Q: What does r2SCAN meta-GGA give for FePt2 (space group I4/mmm)?
A: The largest local moment is 3.34 μB, the saturation magnetic polarisation Js is 1.05 T, the absolute value of the spin polarization at EF is 41 % and the ferromagnetic stabilization energy relative to the lowest competing magnetic order is 13.8 meV per magnetic atom.

Task: estimate the r2SCAN meta-GGA result for a cubic Fe13Ga3(100) slab (space group Pm-3m).
Answer: γ_surf 2.01 J m-2

Task: estimate the r2SCAN meta-GGA result for monoclinic RbYMnWO6 (space group P21).
Answer: bulk modulus 71 GPa

Q: What does derived from the RPA on the spins' coupling (on r2SCAN+U's orbitals) give for rhombohedral BiFeO3?
A: The ΔE_RPA = E(FM) − E(lowest antiparallel order) is 190 meV per magnetic atom.

Task: estimate the r2SCAN+DMFT at 600 K with a fixed double counting, paramagnetic result for orthorhombic Fe3Ir13 (space group Amm2).
Answer: DMFT bandgap Eg in the PM phase 0.0 eV, largest instantaneous local magnetic moment along one axis from DMFT 2.20 μB and largest long-lived local moment of the paramagnet along a single axis from dynamical mean-field theory 1.23 μB

Task: estimate the r2SCAN meta-GGA result for Ca2Co2Rh3B4 (space group Fmmm).
Answer: V/N 12.6 A^3/atom

Q: What does r2SCAN meta-GGA give for Mn5Si3-type Zr5Si3?
A: The shear modulus is 88 GPa and the Young's modulus is 217 GPa.
Experimentally, it has a Young's modulus of 220 GPa.

Q: What does r2SCAN meta-GGA give for orthorhombic ZrTiMo (space group Imma)?
A: The V/N is 18.5 A^3/atom.

Task: estimate the r2SCAN+rVV10 result for tetragonal AgCd2AlS4 (space group I-42m).
Answer: net magnetization 0.00 μ_B/atom

Task: estimate the G0W0@r2SCAN, before the exciton result for orthorhombic BaIn4Te7 (space group Pmn21).
Answer: one-shot GW bandgap before subtracting the exciton binding energy 2.27 eV

Q: What does r2SCAN meta-GGA give for NdMgNi4H7 (space group F-43m)?
A: The V/N is 8.5 A^3/atom.

Task: estimate the r2SCAN meta-GGA result for a pseudobrookite Sc2TiO5(023) slab.
Answer: γ_surf 1.05 J m-2

Q: What does r2SCAN meta-GGA give for a rhombohedral ZrNb7(10-11) slab (space group R-3m)?
A: The work function φ is 3.44 eV.

Task: estimate the r2SCAN meta-GGA result for the (2-1-12) surface of SrGeTeO6 (space group P312).
Answer: valence band maximum below the vacuum level 6.66 eV

Q: What does r2SCAN meta-GGA give for spinel CdCr2Se4?
A: The shear modulus is 28 GPa and the Young's modulus is 75 GPa.

Q: What does r2SCAN meta-GGA give for a triclinic Cu3Mo2O9(10-1) slab (space group P-1)?
A: The γ_surf is 0.61 J m-2.

Q: What does r2SCAN meta-GGA give for rhombohedral SrGe(BO3)2 (space group R-3)?
A: The calculated E_gap is 5.32 eV.

Task: estimate the r2SCAN meta-GGA result for a hexagonal Sr3(BO3)P(10-12) slab (space group P63/mmc).
Answer: γ_surf 0.88 J m-2

Q: What does phonons alone in r2SCAN, at 300 K give for cubic Li2PtGa (space group F-43m)?
A: The electron mean free path λ at 300 K (r2SCAN) is 10.7 nm.

Q: What does r2SCAN meta-GGA give for rhombohedral CaLaC (space group R3m)?
A: The heat of formation is -0.10 eV atom⁻¹.

Q: What does r2SCAN meta-GGA give for BaMg2Cu2 (space group C2/m)?
A: The crystallographic density Dx is 4.21 g/cc, the formation energy ΔEcp relative to the most competing phases is 57 meV atom⁻¹, the cohesive energy is 2.70 eV atom⁻¹ and the electronic DOS g(EF) is 0.60 per eV per atom.

Q: What does r2SCAN+U give for monoclinic Mn3(AsO4)2 (space group P21/c)?
A: The bulk modulus is 80 GPa.

Q: What does r2SCAN meta-GGA give for a tetragonal La8Ge5Te(112) slab (space group I-4)?
A: The γ_surf is 0.90 J m-2.

Q: What does r2SCAN, Reuss's bound at 300 K give for Ca3Ga5 (space group Cmcm)?
A: The BR (300 K, r2SCAN) is 49.1 GPa.